Calculated properties

When Cs2NaZrOF5 (I4mm) is calculated with r²SCAN, the m_h (∥ ab) is 2.2 m₀.
We ran r²SCAN on intermetallic Ca2Ga3Al2 (C2/m) and found that its perceptual lightness L* is 83, its CIE 1976 a* coordinate is 0.00, its yellowness (b*) is 1 and its CIELAB chroma is 1.
When CuTeSe2 (Cm) is calculated with r²SCAN+rVV10, the V/N is 23.9 A^3/atom.
We ran r²SCAN on Nb4Ge2C (Pbam) and found that its optical absorption per unit volume of a small spherical particle in water between 400 and 700 nm is 11 μm²/μm³ and its optical absorption per unit volume of a small spherical particle in water between 700 and 1350 nm is 4.6 μm²/μm³.
When Ni5SnP (P4/mmm) is calculated with r²SCAN, the perceptual lightness L* is 80, the CIE 1976 a* coordinate is 0.00, the yellowness (b*) is 8 and the CIELAB chroma is 8.
When Tl4SBrF (P21/m) is calculated with r²SCAN+rVV10, the magnitude of C_Q(Br) is 26.7 MHz, the highest ν_NQR(Br) is 13.3 MHz, the fluorine electric field gradient (V_zz) is 1.57 ×10²¹ V/m² and the (V_xx − V_yy)/V_zz at the F site is 0.65.
We ran r²SCAN shifted to the HSE06 gap on Yb(SeO3)Cl (Pnma) and found that its long-wavelength limit of the optical refractive index n_∞ is 1.74, its high-frequency dielectric constant is 3.03, its 589 nm refractive index is 1.76, its long-wavelength birefringence is 0.080, its Δn(589 nm) is 0.084 and its ν_d is 41.
We ran r²SCAN on La12RhIr6 (R-3) and found that its occupation n_5d per Ir atom is 8.0 and its occupied Ir 5d band center relative to the Fermi level is -2.68 eV.
We ran r²SCAN+U+rVV10 on K2PbMnCl6 (potassium lead manganese chloride) (C2/m) and found that its maximum spin moment within an atomic sphere is 4.48 μB.
We ran r²SCAN on Hf2AlB6 (hafnium aluminum boride) (P6/mmm) and found that its magnitude of C_Q(Al) is 3.50 MHz, its highest ν_NQR(Al) is 1.05 MHz, its boron electric field gradient (V_zz) is -0.49 ×10²¹ V/m², its (V_xx − V_yy)/V_zz at the B site is 0.93, its magnitude of C_Q(B) is 0.477 MHz and its highest ν_NQR(B) is 0.270 MHz.
When C10H8CdN2O2S2 (P2_1/c) is calculated with r²SCAN+rVV10, the energy above the ground-state hull is 351 meV atom⁻¹, the atomization energy per atom is 4.81 eV per atom and the D_calc is 2.30 g/cm3.
When intermetallic VFeRuZn (F-43m) is calculated with r²SCAN, the reflectivity at 450 nm is 61 %, the reflectivity at 550 nm is 63 %, the reflectivity at 633 nm is 60 % and the reflectivity at 650 nm is 60 %.
We ran r²SCAN on Nb3NiAl2N (Fd-3m) and found that its unscreened plasma energy of the conduction electrons is 1.65 eV, its energy of the lowest plasmon mode is 19.57 eV, its solar-weighted absorptance of an optically thick sample is 43 %, its visible transmittance T_vis at a film thickness of 10 nm is 24 % and its mean imaginary part of the interband dielectric function from 800 to 2500 nm is 42.
We ran r²SCAN+rVV10 on AsO2 (P-1) and found that its mean net atomic charge of As from Bader analysis is 2.37 e and its mean net atomic charge of O from Bader analysis is -1.19 e.
We ran r²SCAN on intermetallic Y2MgIr (P4/mmm) and found that its V/N is 24.0 A^3/atom.
We ran r²SCAN on La6Al2SiS14 (P3) and found that its r2SCAN band gap without spin-orbit coupling is 2.40 eV.
When GdAgS2 (P41212) is calculated with r²SCAN, the electron effective mass m* is 13.00 m₀.
When C18H26N6O10 (P-1) is calculated with r²SCAN+rVV10, the density-of-states mass of conduction electrons is 4.1 m₀, the conduction band effective density of states N_c at 300 K is 2.1e+20 per cm³, the ΔE to next CB is 0.66 eV, the hole mass is 9.5 m₀, the m*_DOS,h is 9.3 m₀ and the effective density of states in the valence band at 300 K is 7.1e+20 per cm³.
When Sc8CoCu2 (C2/m) is calculated with r²SCAN, the magnitude of C_Q(Cu) is 21.6 MHz and the highest ν_NQR(Cu) is 11.1 MHz.
When LaMnC2 (lanthanum manganese carbide) (Cc) is calculated with r²SCAN, the heat of formation is -0.28 eV per atom.
We ran r²SCAN on intermetallic LaPd4In8 (I4/mmm) and found that its unscreened plasma energy of the conduction electrons is 4.34 eV, its smallest principal value of unscreened ħω_p is 4.13 eV, its energy of the lowest plasmon mode is 12.00 eV, its LSPR quality factor −ε′/ε″ (λ = 633 nm) is 0.27, its solar-weighted absorptance of an optically thick sample is 37 % and its visible transmittance T_vis at a film thickness of 10 nm is 22 %.
We ran r²SCAN on CaSnWO6 (calcium tin tungsten oxide) (P-31c) and found that its tungsten electric field gradient (V_zz) is 8.29 ×10²¹ V/m², its (V_xx − V_yy)/V_zz at the W site is 0.00, its oxygen electric field gradient (V_zz) is 3.28 ×10²¹ V/m², its (V_xx − V_yy)/V_zz at the O site is 0.72, its magnitude of C_Q(O) is 2.03 MHz and its highest ν_NQR(O) is 0.563 MHz.
We ran r²SCAN+rVV10 on Ba2AlBiSb (Pmmn) and found that its DOS(E_F) (with SOC) is 0.31 per eV per atom.
When Ag2Sc2NpS6 (silver scandium neptunium sulfide) (C2/m) is calculated with r²SCAN, the V/N is 22.2 A^3/atom.
We ran r²SCAN on Cd2Si(P2O7)2 (C2/c) and found that its average Bader volume of Cd is 14.2 Å3, its average Bader volume of Si is 2.7 Å3, its average Bader volume of P is 2.8 Å3 and its average Bader volume of O is 16.3 Å3.
We ran r²SCAN+rVV10 on TaH6C2O2Br3 (P-1) and found that its electron effective mass at 9° from [1−1−1] is 14 m₀, its electron effective mass at 25° from [101] is 19 m₀ and its electron effective mass m* along a direction tilted 24° from the reciprocal axis b* is 38 m₀.
When Ca2ZrRh3 (Cmmm) is calculated with r²SCAN, the heat of formation is -0.58 eV per atom.
When ScAg2Bi (P4/mmm) is calculated with r²SCAN, the scandium electric field gradient (V_zz) is 0.56 ×10²¹ V/m², the (V_xx − V_yy)/V_zz at the Sc site is 0.00, the magnitude of C_Q(Sc) is 2.96 MHz, the highest ν_NQR(Sc) is 0.634 MHz, the silver electric field gradient (V_zz) is -4.92 ×10²¹ V/m² and the (V_xx − V_yy)/V_zz at the Ag site is 0.00.
When SrCr(PO4)2 (P-1) is calculated with r²SCAN+U, the magnetization M is 0.17 μB per atom.
When Y3Zn9Si2 (yttrium zinc silicide) (Immm) is calculated with r²SCAN, the electronic DOS at the Fermi energy is 0.31 per eV per atom.
We ran r²SCAN shifted to the HSE06 gap on ordered Hf0.5Ti0.5O2 (I4_1/a) and found that its direct absorption edge (α = 1 μm⁻¹) is 5.12 eV, its calculated absorption onset relative to the band gap is 0.16 eV, its direct absorption edge (α = 10 μm⁻¹) is 5.39 eV, its coefficient of direct absorption for 589 nm light is 0.00 per μm and its theoretical maximum power conversion efficiency of a 0.5 μm thick solar cell from direct absorption is 0.0 %.
We ran r²SCAN+U on KMnMo2O8 (potassium manganese molybdenum oxide) (P-1) and found that its mean net atomic charge of K from Bader analysis is 0.90 e, its mean net atomic charge of Mn from Bader analysis is 1.94 e, its mean net atomic charge of Mo from Bader analysis is 2.76 e and its mean net atomic charge of O from Bader analysis is -1.05 e.